Computed values

DFT (PBEsol) run on Mo3Ru3Al5 (space group Cm), +2.4% biaxial strain in the (001) plane finished: unit cell dimension a = 9.010 Å, b = 3.957 Å, c-axis length = 9.481 Å, volumetric mass density = 7.403 g/cm³, mean distance to the closest neighbouring atom = 2.581 Å, smallest first-neighbour distance of ruthenium = 2.519 Å
DFT (PBE) run on TiSi3C4 (space group P3m1), +0.8% biaxial strain in the (0001) plane finished: mean atomic volume = 11.3 Å^3/atom